Ga3Al5N4P4 (Pm), neutral Ga vacancy (next to 3 N), 32-atom cell, from the pure elements by r²SCAN -> defect formation energy 4.02 eV